Within r2SCAN+D3(BJ), zirconium molybdate [C2/m] (-1.6% [001] uniaxial strain) is found to have a longest O–neighbour distance in the first coordination sphere of 1.795 Å and a mean transverse strain ε_trans of 0.152 %.
Ge₃Hg₄Si [Pmm2] was studied in PET-MAD-S 1.6 (machine-learned potential), where its mean atomic volume equals 26.8 Å3/atom.
L12 AgPt₃ [Pm3̄m] (+2.25% strain along the [111] axis, no transverse cell relaxation) was studied in SCAN, where its electronic density of states near the Fermi level (within about 0.2 eV) equals 0.884 states/eV per atom and its mean carrier speed at the Fermi energy equals 4.051 10⁵ m/s.
Cs₂LaO₆Ru [Fm3̄m] was studied in DFT (PBEsol), where its Hill-averaged Poisson ratio equals 0.305, its longitudinal acoustic velocity (polycrystalline average) equals 5.349 km s⁻¹, its transverse acoustic velocity vT in polycrystalline form equals 2.832 km s⁻¹ and its θD from elastic constants equals 374.8 K.